Calculated properties

We ran r²SCAN on NbPtAl2 in P4/mmm (-1.5% uniaxial strain along [001]) (remark: without LO-TO splitting) and found that its highest optical phonon frequency at Γ is 343 cm⁻¹.
When ordered Hg0.5Cd0.5Se0.75Te0.25 in Pm (+1.5% biaxial strain in the (100) plane, other dimensions held) is calculated with Stillinger-Weber (force field), the energy difference ΔE with respect to the unstrained lattice is 4.691 meV per atom and the direction-averaged in-plane stress σip (positive for tension) is 1.664 GPa.